Simulation summary

| formula | system | theory | remark | adsorption energy (negative if bound) [eV] |
|---|---|---|---|---|
| H2O2 on dried a-SiO2, free OH density 1.4 × 10¹⁴ cm⁻², with strained, exposed Si | molecular adsorbate, areal density 0.69 nm⁻² | ωB97M-V//r²SCAN+rVV10 | the same calculation in r2SCAN+rVV10 missed its lab check; one small patch, and a learned potential made the glass; the surface is metastable, as it has a lower form | -1.00 |